Calculated properties

Br-doped 2H-WSe2 (P63/mmc, 6.25% of Se sites substituted, 2.0×10²¹ cm⁻³), layered bulk crystal, periodic neutral dopants, pristine r2SCAN+rVV10 cell, no SOC / HSE06 on r2SCAN+rVV10 geometries (remark: not checked against measurements) / shift on doping of the fourth-lowest level into which the conduction band edge splits 0.193 eV / spectral weight of the 4th-lowest sublevel of the split conduction band minimum 8 %
4H-SiC (space group P6₃mc) in which Mg replaces 6.25% of the C atoms (3.0×10²¹ cm⁻³), periodic array of neutral dopants, site beside 4 Si (quasi-cubic), at the undoped r2SCAN lattice, site symmetry 1, no spin-orbit coupling / LAK on r2SCAN geometries (remark: not checked against measurements; the structure may be peculiar to so small a cell; another form is close in energy, and other methods may prefer it; the conduction band edge is ill-defined) / shift on doping of the fourth-lowest level into which the conduction band edge splits 0.120 eV / spectral weight of the 4th-lowest sublevel of the split conduction band minimum 14 % / shift on doping of the fifth-lowest level into which the conduction band edge splits 0.285 eV / spectral weight of the fifth-lowest level into which the conduction band edge splits 13 % / shift on doping of the sixth-lowest level into which the conduction band edge splits 0.503 eV / spectral weight of the sixth-lowest level into which the conduction band edge splits 9.0 %
V-doped 2H-WSe2 (P63/mmc, 12.5% of W sites substituted, 2.0×10²¹ cm⁻³), layered bulk crystal, periodic neutral dopants, pristine r2SCAN+rVV10 cell, no SOC / TASK on r2SCAN+rVV10 geometries (remark: not checked against measurements) / shift on doping of the fourth-lowest level into which the conduction band edge splits (majority spin) 0.157 eV / spectral weight of the fourth-lowest level into which the conduction band edge splits (majority spin) 12 %